Calculated properties

- Cu2In2MgS5 [Cm, #8]: r2SCAN r2SCAN electronic dielectric constant 7.29
- β-C2CdO4: r2SCAN r2SCAN electronic dielectric constant 3.03
- NaNb3O8 [P21/c]: r2SCAN r2SCAN electronic dielectric constant 4.93
- Cu3TaTe4 [P-43m]: r2SCAN r2SCAN electronic dielectric constant 8.85